First-principles data

Task: estimate the r2SCAN meta-GGA result for Cu2ZnSiTe2S2 [C2, No. 5].
Answer: lattice thermal conductivity in its best direction at 300 K by the Boltzmann equation in r2SCAN 6.06 W/(m K)

Q: What does r2SCAN+rVV10 give for Cu2ZrSe3 [C2/m, No. 12]?
A: The lattice thermal conductivity in its best direction at 300 K by the Boltzmann equation in r2SCAN is 2.23 W/(m K).

Q: What does r2SCAN meta-GGA give for KY2CuS4 [Cmcm]?
A: The lattice thermal conductivity in its best direction at 300 K by the Boltzmann equation in r2SCAN is 4.43 W/(m K).

Q: What does r2SCAN+rVV10 give for CaBi2O4 [C2/m]?
A: The lattice thermal conductivity in its best direction at 300 K by the Boltzmann equation in r2SCAN is 6.38 W/(m K).

Q: What does r2SCAN meta-GGA give for Ba2Lu2O5 [Ima2, No. 46]?
A: The lattice thermal conductivity in its best direction at 300 K by the Boltzmann equation in r2SCAN is 2.68 W/(m K).

Task: estimate the r2SCAN+rVV10 result for kesterite Ag2ZnSnTe4.
Answer: lattice thermal conductivity in its best direction at 300 K by the Boltzmann equation in r2SCAN 1.48 W/(m K)

Q: What does r2SCAN+rVV10 give for CdZnSn2As4 [I-4]?
A: The lattice thermal conductivity in its best direction at 300 K by the Boltzmann equation in r2SCAN is 10.17 W/(m K).

Task: estimate the r2SCAN+rVV10 result for Cd2TeSe [R3m, No. 160].
Answer: lattice thermal conductivity in its best direction at 300 K by the Boltzmann equation in r2SCAN 3.44 W/(m K)

Task: estimate the r2SCAN meta-GGA result for ABW-type CsAlSiO4.
Answer: lattice thermal conductivity in its best direction at 300 K by the Boltzmann equation in r2SCAN 2.45 W/(m K)

Task: estimate the r2SCAN meta-GGA result for Cu2ZnSiTe2Se2 [C2].
Answer: lattice thermal conductivity in its best direction at 300 K by the Boltzmann equation in r2SCAN 6.06 W/(m K)

Q: What does r2SCAN meta-GGA give for Cu2InAlS4 [I-4, No. 82]?
A: The lattice thermal conductivity in its best direction at 300 K by the Boltzmann equation in r2SCAN is 6.47 W/(m K).

Task: estimate the r2SCAN meta-GGA result for ZrSnO4 [P2/c, No. 13] (temperature: 300).
Answer: lattice thermal conductivity in its best direction at 300 K by the Boltzmann equation in r2SCAN 14.10 W/(m K), mean lattice thermal conductivity with one isotope of each element at 300 K by the Boltzmann equation in r2SCAN 12.59 W/(m K), share of the heat-carrying phonons' scattering that is by four-phonon collisions at 300 K by the Boltzmann equation in r2SCAN 2.6 %, free path beyond which half of the heat is carried at 300 K by the Boltzmann equation in r2SCAN 46.6 nm, lattice thermal conductivity along a at 300 K by the Boltzmann equation in r2SCAN 13.82 W/(m K) and lattice thermal conductivity along b at 300 K by the Boltzmann equation in r2SCAN 10.02 W/(m K)

Q: What does r2SCAN meta-GGA give for CdZn4Se4S [Imm2]?
A: The lattice thermal conductivity in its best direction at 300 K by the Boltzmann equation in r2SCAN is 11.05 W/(m K) and the rise in the lattice thermal conductivity in r2SCAN at 300 K with one isotope of each element is 3.2 %.

Q: What does r2SCAN+rVV10 give for AgInSiTe4 [I-4, No. 82] (temperature: 300)?
A: The lattice thermal conductivity in its best direction at 300 K by the Boltzmann equation in r2SCAN is 2.24 W/(m K), the mean lattice thermal conductivity with one isotope of each element at 300 K by the Boltzmann equation in r2SCAN is 1.94 W/(m K), the share of the heat-carrying phonons' scattering that is by four-phonon collisions at 300 K by the Boltzmann equation in r2SCAN is 16.6 %, the free path beyond which half of the heat is carried at 300 K by the Boltzmann equation in r2SCAN is 59.8 nm, the lattice thermal conductivity along a at 300 K by the Boltzmann equation in r2SCAN is 1.76 W/(m K) and the lattice thermal conductivity along b at 300 K by the Boltzmann equation in r2SCAN is 1.76 W/(m K).

Q: What does r2SCAN+rVV10 give for In4Te3 [Pnnm]?
A: The lattice thermal conductivity in its best direction at 300 K by the Boltzmann equation in r2SCAN is 0.91 W/(m K).

Q: What does r2SCAN meta-GGA give for Ag2MgSnS4 [P-42m, No. 111]?
A: The lattice thermal conductivity in its best direction at 300 K by the Boltzmann equation in r2SCAN is 1.27 W/(m K).